First-principles data

YZrCo₂ (P4/mmm, no. 123) | PET-OMat-S (machine-learned potential) (remark: without LO-TO splitting) | highest zone-center phonon 216 cm⁻¹
ZrAuIn (P6₃mc, no. 186), (11-20) slab, 4.6 Å film | HISS (remark: doubtful: it includes the strain energy of another functional's geometry) | surface energy 1.42 J/m²
RhSn₂ (Fm-3m, no. 225), Sb at the Sn position (Sb_Sn), 1 in 16 | r²SCAN+SOC | substitution energy 0.01 eV
cubic Laves phase TiCo₂, Ca at the Ti position (Ca_Ti), 1 in 8 | DFT-LDA | density of states within about 0.4 eV of the Fermi level 1.382 states/eV per atom
Mn₂V₃O₈ (C2/m, no. 12) | r²SCAN+rVV10 | spin polarisation near the Fermi level 98.27 % | largest spin moment on one atom 4.223 μB
TiSi₂ (P3₂12, no. 153), Zn at the Ti position (Zn_Ti), 1 in 9 | HSE (remark: doubtful: the average over energy may be far from the value at the Fermi level itself, and can even change the other way) | density of states within about 0.4 eV of the Fermi level 0.288 states/eV per atom
MnBiO₄ (I4₁/amd, no. 141) | GGA-PBEsol | magnetic moment 0.33 μB per atom
SrCuNiP₂ (I-4m2, no. 119), Co at the Ni position (Co_Ni), 1 in 5 | r²SCAN | substitution energy 0.58 eV
Hf2VN3 (P-3m1), W substituting for V, 1 in 4 | HSE (remark: doubtful) | density of states within about 0.4 eV of the Fermi level 0.316 states/eV per atom
Co4PtNi (P6/mmm), (11-20) surface, 8.0 Å film | HSE (remark: doubtful: the cells may be in different spin or electronic states, so their differences needn't come from the stated change) | magnetic moment 1.58 μB per atom
Ir₅Pt (P4/mmm, no. 123), (110) slab, 7.7 Å film | r²SCAN+SOC | work function 5.62 eV
Ag₉In₂Ga (P4/mmm, no. 123), neutral In self-interstitial (Inᵢ), 24-atom cell, from the pure elements | r²SCAN (remark: doubtful) | formation energy 3.22 eV